crystal  symmetry  case  method  remark  average nearest-neighbor distance at the 3-coordinate In site [Å]
KInSi  P6̄m2  on the lattice of KGaSi  DFT-r2SCAN  doubtful: two programs disagree under PBEsol  2.394